DFT results

PbBi4Te7 in P-3m1 | r2SCAN+rVV10 | avg. Bader vol. (Pb): 27.2 Å³ | avg. Bader vol. (Bi): 27.4 Å³ | avg. Bader vol. (Te): 40.2 Å³
C13H18BrClO3 in P21 | r2SCAN+rVV10 shifted to the HSE06 gap | direct optical absorption onset E_onset at 1 μm⁻¹: 5.49 eV | calculated onset–gap separation (E_onset − E_gap): 0.04 eV | direct optical absorption onset E_onset at 10 μm⁻¹: 5.65 eV | optical absorption coefficient for vertical transitions at a wavelength of 589 nm: 0.00 per μm | ideal solar conversion efficiency of a 0.5 micron thick PV cell without phonon-assisted absorption: 0.0 %
La5Bi2Sb2 in #64 | r2SCAN+rVV10 | cell volume per atom: 34 Å³ per atom
Y2RuIr3Ga4 in #115 | r²SCAN | imaginary part of the interband dielectric function at 0.5 eV: 55 | imaginary part of the interband dielectric function at 0.75 eV: 43 | imaginary part of the interband dielectric function at 1 eV: 34 | imaginary part of the interband dielectric function at 1.25 eV: 32 | imaginary part of the interband dielectric function at 1.5 eV: 31 | imaginary part of the interband dielectric function at 2 eV: 22